| formula | symmetry | theory | lowest ω_opt(Γ) (< 0 if imaginary) [cm⁻¹] |
|---|---|---|---|
| SrPbTi2O6 | I4mm | MACE-MPA-0 (machine-learned potential) | 39.18 |
| cubic perovskite CaSnO3 | - | AM05 | -144.8 |